{"compound": "tetragonal TiPd₂", "space_group": "I4/mmm", "method": "EAM (force field)", "remark": "doubtful: it relaxed to a cell whose proportions differ from the given one's by over 8%", "atomic volume [Å³/atom]": 16}
{"compound": "cubic MgHfIrGa", "space_group": "F4̄3m", "method": "PBEsol", "atomic volume [Å³/atom]": 16}